First-principles data

With r²SCAN, we obtain for NbWAl (space group I4mm) a ρλ perpendicular to the c-axis of 22.06 10⁻¹⁶ Ω m² and a ρ × λ parallel to the c axis of 15.03 10⁻¹⁶ Ω m².

Calculations on Ba3PdAs4 (space group Immm) with GGA-PBEsol yield an E_form of -0.91 eV per atom.

With HSE, we obtain for LaZrB4 (space group P6/mmm) a calculated E_gap of 0.00 eV.

With HSE, we obtain for ScNbSi (space group P4/nmm) a mean density of states in a window of roughly ±0.4 eV centred on E_F of 0.629 states/eV per atom.

With WC, we obtain for NaBaLaCl6 (space group P3) an E_form of -2.40 eV per atom.

With r²SCAN, we obtain for Sc4InAl (space group P-6m2) an a-axis length of 4.961 Å, a c-axis lattice parameter of 6.241 Å, a ρ of 4.014 g cm⁻³ and an average nearest-neighbor distance ⟨d_NN⟩ of 2.922 Å.

With HSE, we obtain for ordered Ga0.8Al0.2As0.4Sb0.6 (space group Cm) a conduction-band effective mass of 0.06 m_0.

With rev-vdW-DF2, we obtain for Sn3SSe2Te3 (space group P3m1) an atomic volume of 28.4 Å3/atom.